{"formula": "Pd2N2F3", "sg": "C2/m", "xc": "r2SCAN+rVV10", "B0 [GPa]": 32}
{"formula": "Ti₄GaSb", "sg": "P4/mcc", "xc": "r2SCAN", "electronic density of states at the Fermi level N(EF) [per eV per atom]": 0.55}
{"formula": "Ti4GeN2S", "sg": "P-6m2", "xc": "r2SCAN", "dNN(Ti–N) [Å]": 2.10, "dNN(Ti–S) [Å]": 2.48, "dNN(Ti–Ge) [Å]": 2.71}
{"formula": "Pd₃AuAl₄", "sg": "R3", "xc": "r2SCAN", "Fermi-level DOS including spin-orbit effects [per eV per atom]": 0.19}